1. CrAlTi$_3$N$_5$ [Cm]: r2SCAN meta-GGA formation energy from the elements -1.6 eV/atom
2. NbTiZrN$_3$ [I4mm], neutral N vacancy (next to 4 Nb, 1 Ti and 1 Zr), biaxially strained by -1% in the (001) plane, supercell of 30 atoms, pure-element chemical potentials: PET-MAD-S 1.6 (machine-learned potential) energy of formation 1.4 eV
3. Al$_4$CdZnO$_8$ [F$\bar{4}$3m]: DFT (PBE) average electron effective mass 0.31 m_e
4. ZnMgO$_2$ [P3m1]: PW91 calculated maximum bandgap in the neighbourhood of the Fermi energy 1.655 eV, calculated highest occupied to lowest unoccupied eigenvalue gap 1.655 eV [measured: Mg0.5Zn0.5O (alloy): band gap 4.5 eV (film)]
5. Al$_5$Zn$_2$ [C2/m], neutral Al vacancy (next to 10 Al and 2 Zn), in the zinc-rich limit, using a cell of 35 atoms: DFT (PBEsol) (remark: doubtful: it includes the strain energy of another functional's geometry) energy of formation 0.7 eV
6. Ga$_2$InN$_3$ [P6$_3$mc]: HSE06@PBE calculated maximum bandgap in the neighbourhood of the Fermi energy 1.649 eV, calculated highest occupied to lowest unoccupied eigenvalue gap 1.649 eV
7. CrO2, (100) film, about 9 Å thick, with S for the outermost O: DFT (PBE) calculated bandgap energy 0.0 eV
8. HfTiCN [R3m], (11$\bar{2}$0) slab, 7.8 Å thick film: r2SCAN meta-GGA near-Fermi-level density of states (DOS, window half-width ≈ 0.2 eV) 0.270 states/eV per atom
9. W2Mo [P-3m1], (10-10) surface, 3.8 Å film: DFT-LDA E$_{surf}$ 3.7 J m-2
10. Os$_3$LuB$_2$ [P6/mmm], Ru substituting for Os, on 1 of 18 sublattice sites: r2SCAN meta-GGA near-Fermi-level density of states (DOS, window half-width ≈ 0.4 eV) 0.554 states/eV per atom
11. Hg$_2$SSe [Cm]: PET-OMat-S (machine-learned potential) mean atomic volume 29 Å3/atom
12. GeSiO4 [I41md], (110) surface, 4.3 Å film: SCAN ionization potential (IP) 9.1 eV
13. AuPd [R$\bar{3}$m], (10$\bar{1}$0) slab, 4.1 Å thick film: SevenNet-0 (machine-learned potential) E$_{surf}$ 1.2 J m-2
14. GaInAsSb [P3m1], (11$\bar{2}$0) slab, 4.3 Å thick film: AM05 (remark: doubtful: it includes the strain energy of another functional's geometry) E$_{surf}$ 0.3 J m-2
15. NbMo [Cmmm], neutral Nb vacancy, 32-atom cell: DFT (PBE) average outward displacement of the defect's nearest neighbors -0.062 Å, maximum displacement of a host atom from its unrelaxed position 0.096 Å
16. Ge$_2$Sb$_2$Se$_5$ [Cm], (010) slab, 8.4 Å thick film: DFT (PBE) (remark: doubtful: the gap is so narrow that the bands may be crossed or inverted) calculated E$_g$ (direct) 0.061 eV
17. Al$_2$GaYN$_4$ [P3m1], neutral N vacancy (next to 1 Al), 32-atom supercell: DFT-LDA calculated maximum bandgap in the neighbourhood of the Fermi energy 0.941 eV, calculated highest occupied to lowest unoccupied eigenvalue gap 0.000 eV
18. WTiN$_2$ [Pmm2], neutral W vacancy, relative to the pure elements, supercell of 32 atoms: r2SCAN meta-GGA energy of formation 2.1 eV
19. ZnCl2 [I-42d]: DFT (PBEsol) calculated maximum bandgap in the neighbourhood of the Fermi energy 4.019 eV, calculated highest occupied to lowest unoccupied eigenvalue gap 4.019 eV
20. TlAs [F$\bar{4}$3m], (110) slab, 9.0 Å thick film: DFT (PBEsol) ionization potential (IP) 4.7 eV
21. CuSnO$_2$ [P4mm], 2D form, 1 monolayer: rVV10 cleaving energy 0.4 J m-2
22. AlAs (aluminum arsenide), film with its surfaces parallel to the (110) planes, around 10 angstroms thick, outermost arsenic swapped out for nitrogen: DFT (PBE) WF 4.7 eV
23. ZrTiO$_4$ (zirconium titanate) [C2], (100) slab, 7.3 Å thick film: SevenNet-l3i5+D3(BJ) (machine-learned potential) E$_{surf}$ 1.1 J m-2
24. SrSO$_3$ (strontium sulfite) [P2$_1$/m]: HSE06@PBE calculated E$_g$ (direct) 5.901 eV
25. Al$_2$O$_3$ (alumina) [Pbcn], (100) slab, 3.5 Å thick film: SevenNet-l3i5+D3(BJ) (machine-learned potential) E$_{surf}$ 1.8 J m-2 [measured: Al2O3 (phase not stated): mean surface energy 0.905 J/m² (polycrystal)]
26. TiHfN$_2$ [P4/mmm], (110) slab, 4.4 Å thick film: DFT (PBE) WF 2.3 eV
27. Pb$_2$Sn$_2$Si$_4$C$_5$Ge$_3$ [Pm]: DFT-LDA (remark: doubtful: it includes the strain energy of another functional's geometry) ΔH$_{mix}$ relative to Sn$_4$Si$_4$C$_5$Ge$_3$ (Pm) and Pb$_4$Si$_4$C$_5$Ge$_3$ (Pm) -11.26 meV atom⁻¹
28. CoYSrO$_4$ [I4mm], (100) slab, 5.5 Å thick film: DFT (PBEsol) E$_{surf}$ 1.4 J m-2
29. Sn$_2$TlCs$_3$Cl$_{12}$ [P$\bar{4}$m2]: r2SCAN meta-GGA formation energy from the elements -1.7 eV/atom
30. Cd4HgTe5 [Imm2], (100) surface, 9.2 Å film: r2SCAN meta-GGA electron affinity χ 3.8 eV
31. FeS [P4/nmm], sheet, 5 layers: DFT-LDA (remark: doubtful) calculated bandgap energy 0.0 eV [measured: FeS (P-62c): band gap 0.1 eV (p-type)]
32. WMoSSe3 [Pmn21], sheet, 2 layers: HSE06@PBE (remark: doubtful) electron affinity χ 3.3 eV